First-principles data

Formula & Functional & Remark & Thermochemical threshold energy at 0 K [eV] \\
\hline
gas-phase DEA channel RuCl3(NH2) + e⁻ → RuCl3⁻ + NH2 & CCSD(T)//ωB97X-D3(BJ) & not checked against measurements; some of this molecule's thresholds have a large triples correction & -1.28 \\
the gas-phase dissociative ionization e⁻ + Al(OH)3 → Al(OH)2⁺ + OH + 2 e⁻ & r²SCAN-D4//ωB97X-D3(BJ) & not checked against measurements; a structure keeps a stray imaginary mode & 12.70 \\
the gas-phase dissociative ionization e⁻ + SnH3(OH) → SnH2(OH) + H⁺ + 2 e⁻ & r²SCAN-D4//ωB97X-D3(BJ) & not checked against measurements & 16.61 \\
gas-phase dissociative ionization e⁻ + W(OMe) → W⁺ + OCH3 + 2 e⁻ & ωB97M-V//ωB97X-D3(BJ) & not checked against measurements; a ground state's spin is unsure & 11.69 \\